Simulation summary

formula & case & method & remark & result \\
\hline
amorphous In-Ga-Zn oxide (In:Ga:Zn = 5:1:6) & In atom (neighbours O at 2.02, 2.05, 2.06, 2.22 and 2.30 Å; nearest metal Zn at 2.84 Å; 3.43 Å from the defect) at an O vacancy (charge +2; the missing O was bonded to 2 In and 2 Zn; nearest metals In at 2.2 Å, Zn at 2.5 Å, Zn at 2.5 Å, Zn at 2.9 Å and Zn at 3.2 Å) & LAK ΔSCF on r²SCAN geometries & not checked against measurements; a learned potential made the glass; includes a lasting rearrangement of the glass; without the cell's charged background, about 0.2 eV higher per unit of positive charge & In 3d chemical shift in binding energy, referenced to the average of all In sites in the defect-free film 0.20 eV \\
indium zinc oxide (amorphous, 2 In per 1 Zn) & In atom (neighbours O at 2.04, 2.14, 2.16, 2.16 and 2.17 Å; nearest metal Zn at 3.18 Å), non-defective cell, melt-quench realization 6 & r²SCAN ΔSCF & not checked against measurements; a learned potential made the glass & In 3d chemical shift in binding energy, referenced to the average of all In sites in the defect-free film 0.09 eV \\
amorphous In-Ga oxide (In:Ga = 2:1) & In atom (with a share of the trapped electrons; neighbours O at 2.19, 2.22, 2.28 and 2.42 Å; nearest metal Ga at 2.94 Å; 1.74 Å from the defect) at an O vacancy (charge 0; the missing O was bonded to 3 In; nearest metals In at 1.7 Å, In at 2.0 Å, In at 2.2 Å, In at 3.2 Å and In at 3.3 Å) & LAK ΔSCF on r²SCAN geometries & not checked against measurements; a learned potential made the glass & In 3d chemical shift in binding energy, referenced to the average of all In sites in the defect-free film -0.08 eV \\
amorphous In$_2$O$_3$ (a-In$_2$O$_3$) & In atom (with a share of the trapped electrons; neighbours O at 2.15, 2.20, 2.20, 2.27 and 2.37 Å; nearest metal In at 2.82 Å; 2.1 Å from the defect) at an O vacancy with one H 2.6 Å away (charge -1; as H on metal; the missing O was bonded to 4 In; the metals nearest to the vacant site are In at 1.8 Å, In at 2.1 Å, In at 2.3 Å, In at 3.0 Å and In at 3.9 Å) & LAK ΔSCF on r²SCAN geometries & not checked against measurements; a learned potential made the glass; it may ionize in a larger cell; metals trap two of the electrons, and in HSE06 such forms are almost never as stable as charge +1; without the cell's charged background, about 0.2 eV higher per unit of positive charge & In 3d chemical shift in binding energy, referenced to the average of all In sites in the defect-free film -0.13 eV \\
indium gallium oxide (amorphous, 1 In per 1 Ga) & In atom (neighbours O at 2.09, 2.14, 2.19, 2.26, 2.34 and 2.52 Å; nearest metal In at 3.13 Å; 2.22 Å from the defect) at an O vacancy (charge +2; the missing O was bonded to 4 In; nearest metals In at 2.1 Å, In at 2.2 Å, In at 2.2 Å, In at 2.2 Å and Ga at 3.4 Å) & LAK ΔSCF on r²SCAN geometries & not checked against measurements; a learned potential made the glass; without the cell's charged background, about 0.2 eV higher per unit of positive charge & In 3d chemical shift in binding energy, referenced to the average of all In sites in the defect-free film 0.47 eV \\
amorphous In-Ga-Zn oxide (In:Ga:Zn = 10:1:1) & In atom (neighbours O at 2.13, 2.17, 2.27 and 2.34 Å; H at 1.84 and 1.87 Å; nearest metal In at 2.96 Å; 1.81 Å from the defect) at an O vacancy holding two H (charge 0; as two H on metals; the missing O was bonded to 2 In and 1 Ga; nearest metals In at 1.8 Å, In at 2.1 Å, Ga at 2.9 Å, In at 3.2 Å and In at 3.5 Å) & r²SCAN ΔSCF & not checked against measurements; a learned potential made the glass & In 3d chemical shift in binding energy, referenced to the average of all In sites in the defect-free film 0.07 eV \\
indium zinc oxide (amorphous, 5 In per 1 Zn) & metal with a share of the trapped electrons at an O vacancy (charge 0) & LAK ΔSCF on r²SCAN geometries & not checked against measurements; a learned potential made the glass; most sites may ionize in a larger cell; some sites aren't minima in HSE06; some sites include a lasting rearrangement of the glass & avg. ΔBE(In 3d) (7 sites bonded to 5 O, vs. mean In BE of the defect-free film) -0.34 eV \\
amorphous phase of In-Ga-Zn-O with 3:2:1 cation stoichiometry & In atom (with a share of the trapped electrons; neighbours O at 2.11, 2.12, 2.21, 2.48 and 2.48 Å; nearest metal In at 3.02 Å; 4.49 Å from the defect) at an O vacancy holding one H (charge -1; as H on metal; the missing O was bonded to 2 In, 1 Ga and 1 Zn; nearest metals Zn at 1.8 Å, Ga at 2.0 Å, In at 2.2 Å, In at 2.6 Å and In at 3.3 Å) & r²SCAN ΔSCF & not checked against measurements; a learned potential made the glass; it may ionize in a larger cell; metals trap two of the electrons, and in HSE06 such forms are almost never as stable as charge +1; includes a lasting rearrangement of the glass; without the cell's charged background, about 0.2 eV higher per unit of positive charge & In 3d chemical shift in binding energy, referenced to the average of all In sites in the defect-free film -0.56 eV \\
indium gallium oxide (amorphous, 3 In per 1 Ga) & In atom (neighbours O at 2.16, 2.17, 2.20, 2.27, 2.33 and 2.33 Å; nearest metal In at 3.31 Å; 2.8 Å from the defect) at interstitial H (charge +1; as a hydroxyl; nearest metals In at 2.7 Å, In at 2.7 Å, In at 2.8 Å, Ga at 3.1 Å and In at 3.5 Å) & r²SCAN ΔSCF & not checked against measurements; a learned potential made the glass; without the cell's charged background, about 0.2 eV higher per unit of positive charge & In 3d chemical shift in binding energy, referenced to the average of all In sites in the defect-free film 0.61 eV \\
amorphous phase of In-Ga-Zn-O with 5:1:3 cation stoichiometry & In atom (neighbours O at 2.05, 2.13, 2.15, 2.17 and 2.38 Å; nearest metal Zn at 2.79 Å; 3.98 Å from the defect) at interstitial H (charge +1; as a hydroxyl; nearest metals Zn at 2.4 Å, Zn at 2.5 Å, Zn at 2.5 Å, In at 2.6 Å and In at 2.7 Å) & LAK ΔSCF on r²SCAN geometries & not checked against measurements; a learned potential made the glass; the structure isn't a minimum in HSE06; includes a lasting rearrangement of the glass; without the cell's charged background, about 0.2 eV higher per unit of positive charge & In 3d chemical shift in binding energy, referenced to the average of all In sites in the defect-free film 0.25 eV \\
a-SiO$_2$-coated a-InGaZnO$_4$ & In atom (bonded to 5 O at 2.04 to 2.37 Å; 2.9 Å from the defect's centre; 2.2 Å into the amorphous InGaZnO4 from the interface) at a Ga vacancy with added H (charge 0; 2.8 Å into the amorphous InGaZnO4 from the interface) in a stack & r²SCAN ΔSCF on HSE06 geometries & atoms' shifts narrowly missed their lab check; one small model of the interface; includes a wider rearrangement of the stack & In 3d chemical shift from the average binding energy in the bulk-like region of the amorphous InGaZnO$_4$ in the absence of the defect 0.49 eV \\
amorphous phase of In-Ga-Zn-O with 2:1:3 cation stoichiometry & In atom (with a share of the trapped electrons; neighbours O at 2.07 and 2.07 Å; nearest metal Zn at 2.67 Å; 3.11 Å from the defect) at interstitial H (charge -1; as a hydroxyl; nearest metals Ga at 2.3 Å, In at 2.7 Å, Zn at 2.7 Å, In at 2.9 Å and In at 3.0 Å) & HSE06 ΔSCF on r²SCAN geometries & not checked against measurements; a learned potential made the glass; the structure isn't a minimum in HSE06; it may ionize in a larger cell; metals trap two of the electrons, and in HSE06 such forms are almost never as stable as charge +1; without the cell's charged background, about 0.2 eV higher per unit of positive charge & In 3d chemical shift in binding energy, referenced to the average of all In sites in the defect-free film -0.68 eV \\